Formula; Space group; Case; Functional; Remark; Conduction-band discontinuity ΔE_C relative to cubic SiC at the HSE06 level [eV]
YHfTaO₆; Pna2₁, orthorhombic; (2 1 0) surface, against: SiC; band alignment (HSE06, as a correction to r2SCAN); about 0.8 eV less on a face of like energy; 2.97